DFT results

As2BaRu2 in I4/mmm, #139 (under 20 GPa pressure) was studied in PBEsol, where its density of states within about 0.2 eV of the Fermi energy equals 0.374 states/eV per atom. BiI in F-43m, #216 was studied in r2SCAN+rVV10, where its density of states within about 0.2 eV of the Fermi energy equals 1.221 states/eV per atom, its average vF equals 3.693 10⁵ m/s and its energy per atom referenced to the C2/m structure equals 1051 meV/atom. Nb2N in P-31m (on the lattice of V2N) was studied in PBE, where its density of states within about 0.2 eV of the Fermi energy equals 0.302 states/eV per atom. ZnRuP2 in R3m (on the lattice of CdRuP2) was studied in PBEsol, where its density of states within about 0.2 eV of the Fermi energy equals 0.765 states/eV per atom and its average vF equals 3.603 10⁵ m/s.